Computed values

## V₂Zn₂O₇ (space group C2/c, no. 15)
PBE+U results
net spin moment: 0.00 Bohr magnetons per atom

## NiZrGeAs (space group P4/nmm)
PBEsol results
net spin moment: 0.04 Bohr magnetons per atom

## CoSc₂Si₂ (space group C2/m, no. 12)
PBE results
net spin moment: 0.00 Bohr magnetons per atom

## gamma-MnS (space group P63mc), at 2 GPa
r2SCAN results
remark: not the ground state
net spin moment: 2.50 Bohr magnetons per atom